compound & system & theory & electron affinity [eV] & experiment \\
\hline
ferroelectric orthorhombic zirconium dioxide (100) surface & 10.5 Å film & PBEsol & 3.80 & ZrO2 (phase not stated): electron affinity = 2.07 eV \\
Ge3N4 & (0001) film, about 8 Å thick, with Sb for the outermost N & PBEsol & 4.46 & - \\